Simulation summary

Calculations on the reaction 1/2 F2(g) → F(surface) on F/Si(100), coverage 16.9 F nm⁻², adsorbed on the clean p(2×2) buckled-dimer reconstruction (in-plane supercell area: 1.18 nm2) with rev-vdW-DF2//r²SCAN+rVV10 (remark: r2SCAN+rVV10 missed its lab check on metals; a rebuilt layer, which a real surface needn't reach) yield a ΔEr averaged over coverage from 0 to this value of -4.24 eV and an avg. reaction energy, initial coverage 13.5 nm⁻², final coverage as stated of -4.09 eV. With rev-vdW-DF2//r²SCAN+rVV10, we obtain for the reaction 1/2 O2(g) → O(surface) on initially bare Al(111), after adsorbing 21.8 O per nm² (0.83 nm² cell) (remark: r2SCAN+rVV10 missed its lab check; a rebuilt layer, which a real surface needn't reach) a ΔEr averaged over coverage from 0 to this value of -4.94 eV and an avg. reaction energy, initial coverage 14.5 nm⁻², final coverage as stated of -5.11 eV.